Compound & Space group & Method & States at the Fermi level [per eV per atom] \\
\hline
orthorhombic GaIn$_2$Rh$_3$ & Cmmm, No. 65 & r2SCAN meta-GGA & 0.31 \\